Task: estimate the r2SCAN+rVV10 result for a surface Zr atom (bonded to 6 O and H; 2.0 Å below the adsorbate-free surface's top heavy atom) beside the adsorbed product of the step O-H* + SiH3(NiPr2) → O-SiH3* + HNiPr2 on hydroxylated monoclinic ZrO2(-111), with 2.3 terminal OH, 2.3 bridging OH and 2.3 H2O per nm² (coverage 0.75 per nm²) (remark: the product may have lower forms).
Answer: shortest Zr–O bond length 2.03 Å, largest bond length d(Zr–O) 2.22 Å and interatomic distance between bonded Zr and H atoms 2.30 Å